tetragonal Ni4PtFe3 (space group P4/mmm) was studied in DFT (PBEsol), where its unit-cell edge length a equals 5.060 angstrom, its unit cell dimension c equals 3.567 angstrom, its calculated density equals 10.86 g/cm^3 and its mean NN distance equals 2.502 angstrom.

rhombohedral Al4In4P4Sb3As (space group R3m) (biaxial ε∥ = +0.5%, (0001) plane) was studied in DFT (PBE), where its lowest ω_opt(Γ) (< 0 if imaginary) equals 47.51 cm^-1.

Within DFT (PBEsol), tetragonal CdAs2 (cadmium diarsenide) (space group I4_122) is found to have a unit-cell edge length a of 7.944 angstrom, a unit cell dimension c of 4.662 angstrom, a calculated density of 5.921 g/cm^3 and a mean NN distance of 2.530 angstrom. When it is measured, a = 7.95, c = 4.67 Å (powder, X-ray diffraction) and the density is 5.86 g/cm³ (293 K).

Within DFT (r2SCAN), CdPb2Te3 (space group P-3m1) is found to have an electron effective mass m* of 0.18 mₑ.

A 2D sheet of CdSnO2 was studied in DFT (PBE) (remark: doubtful), where its IP equals 5.12 eV.

Within hybrid DFT (HSE06), alpha-PbF2 (space group Pnma) is found to have a computed lowest direct band-gap energy E_dir of 5.867 eV. As measured, PbF2 (cubic, Fm-3m) has a band gap of 5.0 eV.

PbMgSSe (space group R3m) was studied in BLYP, where its harmonic average of the effective mass of holes over crystal directions equals 1.140 mₑ.

rhombohedral K4PI (space group R-3m) was studied in DFT-LDA, where its atomic volume equals 39.2 Å³ per atom.